Compound	Symmetry	Case	Method	Remark	Result
SnTe3	P4/mmm, #123	(110) face, 9.4 Å film	DFT (LDA)	-	surface energy per unit area 0.3 J m-2
AuGaSe2	Pna21	(010) surface, 8.5 Å film	DFT-PBEsol	-	E_vac − E_CBM 3.9 eV
Al3NiIr2Y3	P-62m, #189	(10-10) face, 12.0 Å film	HSEsol	doubtful: it includes the strain energy of another functional's geometry	surface energy per unit area 1.7 J m-2
AgYS2	C2/m, #12	-	hybrid DFT (HSE06)	-	calculated electronic band gap 3.0 eV
ScGaAlN3	Cmc21	neutral N vacancy (next to 2 Al and 2 Ga), 24-atom cell	DFT (r2SCAN)	-	mean outward relaxation of the nearest neighbours around the defect -0.026 Å; maximum displacement of a host atom from its unrelaxed position 0.091 Å
Zn2CaCs2SeS3	Cm, #8	-	DFT (r2SCAN)	-	polycrystalline transverse sound velocity 2.118 km s⁻¹; Debye temperature derived from elastic moduli 231.9 K
WTa10	C2/m, #12	(100) face, 17.5 Å film	HSE12s	-	calculated electronic band gap 0.0 eV
AlMoN2	P3m1, #156	(11-20) face, 6.0 Å film	hybrid DFT (HSE06)	-	E_vac − E_CBM 3.2 eV